r2SCAN meta-GGA run on orthorhombic AuLaBaS2Se [Cmcm, orthorhombic] finished: m_e* = 0.88 m0
DFT (PBEsol) run on tetragonal In6TiHfSc4 [I4/mmm, tetragonal] finished: min. optical phonon freq. at Γ (imag. as negative) = 68.48 cm⁻¹
HSE06 hybrid DFT run on monoclinic ordered ZnS0.25Te0.75 [Cm, monoclinic] finished: calculated lowest direct band-gap energy E_dir = 1.718 eV, direction-averaged hole mass m_h (harmonic mean) = 0.268 m0
r2SCAN meta-GGA run on cubic HgKNaTe [F-43m, cubic] finished: direction-averaged hole mass m_h (harmonic mean) = 0.470 m0